DFT results

PBEsol+DMFT run on BaMnP [P4/nmm, #129], Se dopant on a P site, 1 out of 8 finished: largest lasting moment of a d shell in the paramagnet = 1.888 μB, largest instantaneous moment of a d shell = 2.577 μB
PBEsol+DMFT run on MnRu2As [Fm-3m], (110) surface, 6.3 Å film finished: largest lasting moment of a d shell in the paramagnet = 3.774 μB, largest instantaneous moment of a d shell = 3.898 μB
PBEsol+DMFT run on Al8Fe5 [I-43m, #217] finished: largest lasting moment of a d shell in the paramagnet = 1.260 μB, largest instantaneous moment of a d shell = 2.028 μB
PBEsol+DMFT run on Fe15Si [Pm-3m, #221] finished: largest lasting moment of a d shell in the paramagnet = 2.131 μB, largest instantaneous moment of a d shell = 2.503 μB
PBEsol+DMFT run on W2FeB2 [P4/mbm], Se substituting for B, 1 in 12 finished: largest lasting moment of a d shell in the paramagnet = 1.486 μB, largest instantaneous moment of a d shell = 2.125 μB
PBEsol+DMFT run on C4CoHgN4S4 [C2, #5], neutral Co interstitial, cell size N_atoms = 28 finished: largest lasting moment of a d shell in the paramagnet = 2.758 μB, largest instantaneous moment of a d shell = 2.820 μB
PBEsol+DMFT run on NbSn2 [I4/mmm, #139] finished: largest lasting moment of a d shell in the paramagnet = 0.110 μB, largest instantaneous moment of a d shell = 1.780 μB, mass enhancement of the quasiparticles = 1.112
PBEsol+DMFT run on CoIn2Sc3 [P4/mmm, #123], neutral missing In atom, cell size N_atoms = 24 finished: largest lasting moment of a d shell in the paramagnet = 0.654 μB, largest instantaneous moment of a d shell = 1.557 μB
PBEsol+DMFT run on Ti2N [P-31m] finished: largest lasting moment of a d shell in the paramagnet = 0.134 μB, largest instantaneous moment of a d shell = 1.560 μB, mass enhancement of the quasiparticles = 1.214
PBEsol+DMFT run on CrN3Zr2 [Immm, #71], (0 1 0)-oriented surface, 6.7 Å thin film finished: largest lasting moment of a d shell in the paramagnet = 3.294 μB, largest instantaneous moment of a d shell = 3.508 μB
PBEsol+DMFT run on F5SrTi [C2/c, #15] finished: largest lasting moment of a d shell in the paramagnet = 0.986 μB, largest instantaneous moment of a d shell = 1.214 μB
PBEsol+DMFT run on Co6FeNi2 [Immm, #71], (0 0 1)-oriented surface, 10.5 Å thin film finished: largest lasting moment of a d shell in the paramagnet = 2.067 μB, largest instantaneous moment of a d shell = 2.505 μB
PBEsol+DMFT run on Co2S25 [P1], far pair finished: largest lasting moment of a d shell in the paramagnet = 1.673 μB, largest instantaneous moment of a d shell = 1.856 μB
PBEsol+DMFT run on Mg2Ni3Si [R-3m], neutral Ni-on-Si antisite, 24-atom cell finished: largest lasting moment of a d shell in the paramagnet = 0.183 μB, largest instantaneous moment of a d shell = 0.976 μB
PBEsol+DMFT run on Cr3MgS8V [R3m, #160], Sn dopant on a Cr site, 1 out of 6 finished: largest lasting moment of a d shell in the paramagnet = 3.076 μB, largest instantaneous moment of a d shell = 3.307 μB
PBEsol+DMFT run on Mo4SSe2Te5 [P3m1, #156] finished: largest lasting moment of a d shell in the paramagnet = 0.095 μB, largest instantaneous moment of a d shell = 1.778 μB
PBEsol+DMFT run on CdCl6V2 [C2/m, #12], Nb dopant on a vanadium site, 1 out of 6 (remark: not the ground state) finished: largest lasting moment of a d shell in the paramagnet = 2.970 μB, largest instantaneous moment of a d shell = 3.046 μB
PBEsol+DMFT run on Cu3O5Sr2 [Cmmm, #65], (1 0 0)-oriented surface, 3.9 Å thin film finished: largest lasting moment of a d shell in the paramagnet = 0.828 μB, largest instantaneous moment of a d shell = 0.937 μB
PBEsol+DMFT run on CoNi2Sb [P4/mmm, #123], neutral missing Sb atom, cell size N_atoms = 32 finished: largest lasting moment of a d shell in the paramagnet = 1.085 μB, largest instantaneous moment of a d shell = 1.638 μB
PBEsol+DMFT run on Al4Co5Mn [P4/mmm, #123] finished: largest lasting moment of a d shell in the paramagnet = 3.383 μB, largest instantaneous moment of a d shell = 3.578 μB
PBEsol+DMFT run on ZrRuCo4 [F-43m] finished: largest lasting moment of a d shell in the paramagnet = 0.617 μB, largest instantaneous moment of a d shell = 1.576 μB, mass enhancement of the quasiparticles = 1.808
PBEsol+DMFT run on MgO2V [C2/m, #12], Y dopant on a Mg site, 1 out of 8 finished: largest lasting moment of a d shell in the paramagnet = 2.886 μB, largest instantaneous moment of a d shell = 2.964 μB
PBEsol+DMFT run on Sr3V2O5H2 [Immm], N substituting for O (site 1 of 3), 20% N (remark: not the ground state) finished: largest lasting moment of a d shell in the paramagnet = 1.216 μB, largest instantaneous moment of a d shell = 1.931 μB
PBEsol+DMFT run on O5RuW [Pmma, #51] finished: largest lasting moment of a d shell in the paramagnet = 0.226 μB, largest instantaneous moment of a d shell = 1.552 μB, mass enhancement of the quasiparticles = 1.218
PBEsol+DMFT run on RuCoCu2Al5 [Imm2], (010) surface, 12.3 Å film finished: largest lasting moment of a d shell in the paramagnet = 0.438 μB, largest instantaneous moment of a d shell = 1.490 μB, mass enhancement of the quasiparticles = 1.339
PBEsol+DMFT run on As8Hf2Ni3Zr2 [P-4m2, #115] finished: largest lasting moment of a d shell in the paramagnet = 0.045 μB, largest instantaneous moment of a d shell = 0.970 μB
PBEsol+DMFT run on Al2Rh [P-62m, #189] finished: largest lasting moment of a d shell in the paramagnet = 0.048 μB, largest instantaneous moment of a d shell = 1.122 μB
PBEsol+DMFT run on Co5Ge3 [P63/mcm], Al substituting for Ge, 1 in 12 finished: largest lasting moment of a d shell in the paramagnet = 0.666 μB, largest instantaneous moment of a d shell = 1.520 μB
PBEsol+DMFT run on PdTa5W4 [P4/mmm, #123], neutral missing Ta atom (next to 4 Pd, 6 Ta and 4 W), cell size N_atoms = 40 finished: largest lasting moment of a d shell in the paramagnet = 0.005 μB, largest instantaneous moment of a d shell = 0.832 μB
PBEsol+DMFT run on CoCuIn2 [P6/mmm] finished: largest lasting moment of a d shell in the paramagnet = 0.823 μB, largest instantaneous moment of a d shell = 1.560 μB
PBEsol+DMFT run on Y2MnPt3Si4 [P-4m2] finished: largest lasting moment of a d shell in the paramagnet = 1.198 μB, largest instantaneous moment of a d shell = 2.261 μB
PBEsol+DMFT run on LiO6Pb2Ru [P2_1/c, #14], S dopant on an O site (site 3 of 3), 1 out of 24 finished: largest lasting moment of a d shell in the paramagnet = 1.170 μB, largest instantaneous moment of a d shell = 1.928 μB